Ba$_2$TiSnS$_6$ (space group R$\bar{3}$, no. 148) was studied in PET-OMat-S (machine-learned potential) (remark: doubtful: the cell and its end members may not have kept one structure), where its enthalpy of mixing ΔH$_{mix}$ from the R$\bar{3}$c end members BaSnS$_3$ and BaTiS$_3$ equals 26.25 meV per atom.